According to r²SCAN+D3(BJ)+SOC, CAtN (R3m) (same cell size and shape as CIN) has a theoretical smallest direct gap of 3.183 eV.